Computed values

Crystal, Space group, Method, Result
ScTiRe4, F-43m, r2SCAN+rVV10, electronic density of states near the Fermi level (within about 0.2 eV) 0.908 states/eV per atom
Hf3N2, C2/m, HSE06+D3(BJ), electronic density of states near the Fermi level (within about 0.4 eV) 0.220 states/eV per atom; ω_max(Γ) of the simulation cell 562.7 cm-1
BaCoF6, R-3m, PBEsol, electronic density of states near the Fermi level (within about 0.2 eV) 0.852 states/eV per atom; spin polarization ratio near the Fermi energy -99.98 %; highest spin magnetic moment among all atomic sites 0.744 μ_B
SrZnSi, P63/mmc, r2SCAN, electronic density of states near the Fermi level (within about 0.2 eV) 0.176 states/eV per atom
WTa2S5Te, P3m1, r2SCAN+D3(BJ), atomic volume 19.9 A^3/atom
tristrontium aluminate (Sr3Al2O6), I4/mmm, MACE-MPA-0 (machine-learned potential), lowest ω_opt(Γ) (< 0 if imaginary) 97.40 cm-1
CuGa3As2Te2, P-4m2, PBEsol, theoretical band-gap energy 0.00 eV
PdPt2Te3Se3, R3, r2SCAN+rVV10, ΔEf -0.39 eV per atom